Computed values

compound	case	method	equilibrium length of the product's new Si-F bond [angstrom]
Si(100)-(2×1):H with one H per dimer atom	etch step (*Si)2(*SiH)Si• + CHF3(g) → (*Si)2(*SiH)SiF + CHF2(g) (the dangling bond taking F from CHF3), simulation cell of 1.18 nm²	r2SCAN+rVV10	1.62